First-principles data

Compound & Symmetry & System & Method & Remark & Result & experiment \\
\hline
SnTiO2Se & Pmm2 & - & DFT (r2SCAN) & doubtful: it relaxed to a cell whose proportions differ from the given one's by over 8% & average volume per atom 18.4 Å3/atom & - \\
SrPbZr2O6 & I-42m & - & mBJ & doubtful & hole effective mass (harmonic mean over directions) 1.562 m_e & - \\
GeSi5N8 & Pm & +0.75% biaxial strain in the (001) plane & PET-OMAD-S (machine-learned potential) & - & average volume per atom 10.9 Å3/atom & - \\
breithauptite (NiSb) & - & - & DFT (r2SCAN) & - & minimum optical phonon frequency ω_min at the Γ point (imaginary modes negative) 131.6 cm⁻¹ & - \\
MnVAsP & P3m1 & - & WC & - & electronic DOS in a window of about ±0.2 eV centered on the Fermi energy 0.712 states/eV per atom; mean Fermi speed 2.270 10⁵ m/s; spin polarization near the Fermi level -4.03 %; maximum atom-resolved spin moment 1.824 μ_B & - \\
cinnabar HgTe & P3121 & - & DFT-PBEsol & - & formation enthalpy -0.13 eV per atom & HgTe (cubic, F-43m): formation enthalpy = -32.2 kJ/mol (298 K) \\
YScAl2P4 & R-3m & - & DFT-PBEsol & - & computed band gap E_g 0.00 eV & - \\
W6MoN7 & P-6m2 & +2% biaxial strain in the (11-20) plane & DFT-PBEsol & - & lattice parameter along the a axis 2.876 angstrom; cell length c 20.49 angstrom; density 14.92 g cm⁻³; avg. NN distance r_NN 2.182 angstrom; minimum distance from N to its nearest neighbors 2.145 angstrom; largest N–ligand distance in the first coordination shell 2.276 angstrom & - \\